Calculated properties

At the MACE-MPA-0 (machine-learned potential) level, ordered RbCl0.5I0.5 (R-3m, No. 166) shows a lowest optical-branch frequency at the BZ center (negative for an imaginary mode) of 58.11 1/cm.
According to PET-OMat-S (machine-learned potential), PbMgSSe (P4/mmm) has a lowest optical-branch frequency at the BZ center (negative for an imaginary mode) of -152.1 1/cm.
According to GGA-PBEsol, BiPd (P63/mmc, No. 194) has a lowest optical-branch frequency at the BZ center (negative for an imaginary mode) of 91.84 1/cm.
At the SevenNet-l3i5 (machine-learned potential) level, Li5In3O4 (P2, No. 3) shows a lowest optical-branch frequency at the BZ center (negative for an imaginary mode) of -206.0 1/cm.
According to GGA-PBEsol, Na3PS4 (I-43m) (+3% uniaxial strain along [111]) has a lowest optical-branch frequency at the BZ center (negative for an imaginary mode) of 73.64 1/cm, a mean high-frequency relative permittivity of 4.364, a directionally averaged long-wavelength refractive index of 2.089 and a Δn (ne − no) of -0.012.
According to PET-MAD-S 1.6 (machine-learned potential), BaHfSiCl (R3m) has a lowest optical-branch frequency at the BZ center (negative for an imaginary mode) of 60.90 1/cm.
According to GGA-PBE, a sheet of MoS2 (+1.6% biaxial strain in its plane) has a lowest optical-branch frequency at the BZ center (negative for an imaginary mode) of 272.4 1/cm.
According to GGA-PBEsol, HfSi2O6 (C222, No. 21) (on the lattice of TiSi2O6) has a lowest optical-branch frequency at the BZ center (negative for an imaginary mode) of -141.8 1/cm, a mean high-frequency relative permittivity of 2.545 and a directionally averaged long-wavelength refractive index of 1.595.
According to SevenNet-0 (machine-learned potential), Ni3PdSiGe3 (Pm, No. 6) has a lowest optical-branch frequency at the BZ center (negative for an imaginary mode) of 70.34 1/cm.
At the PBE+D3(BJ) level, SrHgPBr (Pmm2) (-2% uniaxial strain along [010]) shows a lowest optical-branch frequency at the BZ center (negative for an imaginary mode) of 43.58 1/cm.
According to SevenNet-0 (machine-learned potential), AgLi2F4 (Cmmm, No. 65) has a lowest optical-branch frequency at the BZ center (negative for an imaginary mode) of -68.87 1/cm.
According to PBE+D3(BJ), Bi3Te2S (P-3m1) (-2.4% biaxial strain in the (0001) plane, other dimensions held) has a lowest optical-branch frequency at the BZ center (negative for an imaginary mode) of 22.29 1/cm.